Calculated properties

- neighbouring Nb_Mo + P_S defect pair in a free-standing 2H-MoS$_2$ monolayer: rev-vdW-DF2 (remark: not checked against measurements) binding energy (positive if they attract) (between neutral defects) 0.03 eV